DFT results

pristine p(2×2)-reconstructed Si(100) with buckled dimers, surface Si atom (bonded to H and 3 Si; 0.3 Å below the adsorbate-free surface's top heavy atom) beside reacted H2S (split into SH (on Si) and H (on Si)), adsorbed at an areal density of 0.85/nm² by r2SCAN+rVV10 (remark: other products may be lower) → length of the Si–H bond 1.49 Å, shortest Si–Si bond 2.35 Å, maximum Si–Si bond length 2.38 Å